First-principles data

The reaction Zn(NMe3)2* + 2 Cl* → Zn vacancy + ZnCl2(NMe3)2(g) at a top Zn atom (originally bonded to 4 Cl) on (100) face of ZnCl₂ in the δ phase (periodic surface cell, 1.82 nm² in area) was studied in RPBE//r2SCAN+rVV10 (remark: not checked against measurements; a state may be metastable; includes a rearrangement of the surface), where its desorption energy (E_des) of the etch product equals -0.57 eV.